| crystal | system | method | remark | stable charge q between the valence and conduction band edges of a-InGaZnO4 [e] |
|---|---|---|---|---|
| an O vacancy with added S near the interface of amorphous HfO2 on amorphous InGaZnO4 | 5.7 Å into the amorphous HfO2 from interface 1 | HISS | one site in one model; shallow levels aren't counted; the passivant doesn't stay bonded at the defect; includes a wider rearrangement of the stack; a more oxidized form may be more stable | 6 |
| missing O atom with 2 F atoms added, near the boundary of amorphous SiO2 on amorphous InGaZnO4 | a-InGaZnO4 side of interface 2, d = 6.3 Å | r2SCAN meta-GGA | one site in one model; shallow levels aren't counted; its depth differs with its charge | 0.00 |